Calculated properties

formula & space group & system & functional & remark & vertical excitation energy from the defect level to the CBM, initial charge state -1 [eV] & E$_{em}$^vert (h⁺ capture, initial q = -1) [eV] \\
\hline
wurtzite gallium(III) nitride & P6$_3$mc & N-site vacancy next to an As substitutional on N, total spin moment of 1 μB in the 0 charge state and 0 μB in the -1 charge state & r2SCAN meta-GGA & such energies were too low in their lab check & 0.77 & 1.59 \\